DFT results

Formula & Symmetry & Method & Distance to the next valence band [eV] \\
\hline
Fr$_2$RbInI$_6$ & Fm$\bar{3}$m & r2SCAN+rVV10 & 0.00 \\